Calculated properties

## Pd3S (Cmcm), (100) facet, 7.3 Å film
r2SCAN+SOC results
density of states N(E) averaged over approximately E_F ± 0.2 eV: 0.473 states/eV per atom